Formula	Symmetry	System	Functional	Remark	Result
amorphous InGaZnO4 of low density (5.53 g/cm³)	-	Ga atom (bonded to 4 O; to 5 O without the defect; 3.71 Å from the defect) at an O vacancy holding two H (charge 0; as two H on metals; the missing O was bonded to 3 In and 1 Ga; nearest metals Ga at 1.9 Å, In at 2.3 Å, In at 2.4 Å, In at 2.8 Å and Zn at 3.3 Å)	LAK on r2SCAN geometries	such values missed their lab check; a learned potential made the glass; includes a lasting rearrangement of the glass	quadrupole coupling C_Q of ⁷¹Ga 14.7 MHz
amorphous gallium-zinc oxide (1:2 Ga:Zn)	-	Zn atom (bonded to 4 O; 3.23 Å from the defect) at an O vacancy (charge 0; the missing O was bonded to 1 Ga and 3 Zn; nearest metals Ga at 1.4 Å, Zn at 1.6 Å, Zn at 2.2 Å, Zn at 2.3 Å and Zn at 3.2 Å)	DFT (r2SCAN)	not checked against measurements; a learned potential made the glass; with the core hole its sign may differ	initial-state Zn 1s binding-energy shift (relative to its element's mean in the defect-free film) -0.69 eV; initial-state Zn 1s binding-energy shift (relative to the same atom without the defect) -0.04 eV
elementary step CH3OH* → CH2OH* + H* on I-covered Mo(321) with 6.3 preadsorbed I atoms per nm²	-	A = 1.11 nm²	harmonic transition-state theory on RPBE//rev-vdW-DF2	the layer rearranges into a higher form than its reference, and a lower one may exist	log10 of the forward rate constant in s⁻¹ (200 °C) 0.3; log10 of the forward rate constant in s⁻¹ (300 °C) 2.4; log10 of the forward rate constant in s⁻¹ (400 °C) 3.9; log10 of the backward rate constant in s⁻¹ (300 °C, per site at unit coverages) 4.8; log10 of the reaction probability per collision from the gas (300 °C, if the layer doesn't block it) -14.5
2H-AlN	-	Be–Be defect pair (Be_Al–Be_Al), charge -1, spin 1/2, about Cs symmetry, nucleus: N with 1 Be at 1.71 Å and 3 Al at 1.88 Å, 3.22 Å from the atom with the most spin	hybrid DFT (HSE06)	-	net p spin on the atom (in its PAW sphere) 0.013 electrons
baddeleyite (ZrO2)	-	Ge–O defect pair (Ge_Zr–O_i), charge +1, spin 1/2, about C1 symmetry, nucleus: Zr with 8 O at 2.05 to 2.84 Å, 2.84 Å from the atom with the most spin	r2SCAN on HSE06 geometries	the isotropic part lacks core polarization; in a test radical the isotropic part was over 25% off the all-electron value	axial ⁹¹Zr hyperfine coupling b (A∥ = a + 2b) 0.25 MHz
aqueous cleavage of the Si-O bond of Si(CH3)2-O in the ring Si(CH3)2O(SiH2O)2 (a cluster model of a low-k organosilicate) by HF with H3O⁺	-	3 additional explicit water molecules, 1 M preassociated etchant, direct pathway without adduct formation	LC-ωPBE-D3(BJ)/SMD//B3LYP-D4	this method missed its lab check; the change with temperature is unreliable	log10 of the Eyring rate per bond in s⁻¹ (80 °C, 1 mol/L of preassociated etchant) -1.6
rutile TiO2	P42/mnm	Ru on Ti's site, charge -1, spin 1/2, about D2h symmetry, nucleus: Ti with 6 O at 1.94 to 2.01 Å, 3.57 Å from the atom with the most spin, mean of 4 alike	r2SCAN on HSE06 geometries	-	net spin on the atom (in its Voronoi cell) 0.009 electrons
amorphous In-Ga-Zn oxide (In:Ga:Zn = 2:3:1)	-	Ga atom (with a share of the trapped electrons; neighbours O at 1.86, 1.88 and 1.94 Å; nearest metal In at 3.07 Å; 1.67 Å from the defect) at an O vacancy (charge 0; the missing O was bonded to 2 In and 2 Ga; nearest metals Ga at 1.7 Å, In at 1.9 Å, Ga at 2.6 Å, In at 2.7 Å and Ga at 3.6 Å)	LAK ΔSCF on r2SCAN geometries	not checked against measurements; a learned potential made the glass	core-level Ga 2p binding-energy shift (relative to its element's mean in the defect-free film) -1.11 eV
amorphous indium-zinc oxide (2:1 In:Zn)	-	O atom (bonded to 3 In at 2.04 to 2.15 Å), defect-free quenched configuration #6	DFT (r2SCAN)	such values missed their lab check; a learned potential made the glass	quadrupole coupling C_Q of ¹⁷O 6.01 MHz; field-gradient asymmetry η 0.63
α-Al2O3	R-3c	Y on Al's site next to Y on Al's site, charge +2, spin 1, about C1 symmetry, nucleus: O with 3 Al at 1.89 to 2.01 Å and 1 Y at 2.52 Å, 7.33 Å from the atom with the most spin	r2SCAN on HSE06 geometries	in a test radical the isotropic part was over 25% off the all-electron value	isotropic ¹⁷O hyperfine coupling a -36.7 MHz; axial ¹⁷O hyperfine coupling b (A∥ = a + 2b) -42.4 MHz
Si32C16O48H32 supercell representing OSG (SiCOH) with one CH2 bridge per three oxygen bridges	-	reaction Si-O + CH3OH → Si-OCH3 + H-O of one molecule with one Si-O bond, at one 1.64 Å bond picked for a low product, with the attacked Si bonded to 3 O and 1 C, and the leaving O to 2 Si at an angle of 135° to the bond, in the product	r2SCAN+rVV10	the glass is a bond-switching model	Bader charge of the attacked Si 3.14 e; Bader charge of the leaving O -1.48 e; Bader charge of the molecule's O -1.39 e; Bader charge of the transferred H 0.67 e
elementary step SiH2I2* → SiH2I* + I* on Si-terminated WSi2(112) (tetragonal phase) at an initial I* coverage of 5.6 nm⁻²	-	A = 1.24 nm²	harmonic transition-state theory on RPBE//rev-vdW-DF2	the layer has a lower arrangement that the search missed; the surface itself rearranges; the layer rearranges into a higher form than its reference, and a lower one may exist; may include a further rebuilding of the surface	log10 of the reaction probability per collision from the gas (300 °C, if the layer doesn't block it) -33.6
amorphous In-Ga-Zn-O (In:Ga:Zn = 5:1:3)	-	O atom (bonded to 3 In and 1 Zn at 1.97 to 2.25 Å), defect-free quenched configuration #5	HSE06 on r2SCAN geometries	such values missed their lab check; a learned potential made the glass	quadrupole coupling C_Q of ¹⁷O -2.07 MHz
hydroxylated m-HfO2(-111) (2.3 terminal OH, 2.3 bridging OH and 2.3 H2O nm⁻²)	-	reaction O-H* + AlCl3 → O-AlCl2* + HCl (first ligand exchange), simulation cell of area 1.31 nm²	rev-vdW-DF2//r2SCAN+rVV10	not checked against measurements; other bonds change too	reaction energy (from the separated reactants to the separated products) -1.78 eV; reaction energy (from the separated reactants to the adsorbed products, before desorption) -2.41 eV; desorption energy of the gaseous product 0.63 eV
β-Si3N4(0001) with 6.0 NH2 and 6.0 NH per nm²	-	band of the bend of NH bonded to two Si (mixed with the antisymmetric Si-N stretch of NH bonded to two Si; the higher in wavenumber of 2 such; one mode per cell) at the reacting site before the step N-HfCl(NH2)2* + NH3 → N-Hf(NH2)3* + HCl (earlier: HfCl4 binds at N-H and loses Cl as HCl, then NH3 replaces the grafted group's Cl with NH2, releasing HCl (twice)), 1.5 nm² cell	DFT (PBEsol)	not checked against measurements; rough, from few k-points	infrared intensity (per cell, summed over both in-plane directions) 230 km/mol
amorphous La2Hf2O7	-	reaction La-O + NH3 → La-NH2 + H-O of one molecule with one La-O bond, at one 2.43 Å bond picked for a low transition state, with the attacked La bonded to 5 O, and the leaving O to 1 Hf and 2 La at angles of 118° and 129° to the bond	r2SCAN+rVV10	this method missed its lab check on reaction energies; a learned potential made the glass; other bonds change too; the search is unsure in glasses with a metal; the attacked bond doesn't fully break	reaction energy (from the free gas and the empty glass, negative if favourable) 0.00 eV